Simulation summary

crystal & case & method & remark & quadrupole coupling C_Q of ¹¹⁵In [MHz] & field-gradient asymmetry η \\
\hline
melt-quenched amorphous InGaZnO4 (quench rate 270 K/ps) & In atom (neighbours O at 2.16, 2.17, 2.19 and 2.28 Å; H at 1.76 Å; nearest metal Zn at 3.07 Å; 1.76 Å from the defect) at interstitial H (charge -1; as H on metal; nearest metals In at 1.8 Å, Zn at 2.1 Å, In at 2.8 Å, Ga at 3.1 Å and Zn at 3.3 Å) & HSE06 on r2SCAN geometries & such values missed their lab check, which had only other elements; a learned potential made the glass; usually not the lowest form at this charge; includes a lasting rearrangement of the glass & -370 & 0.69 \\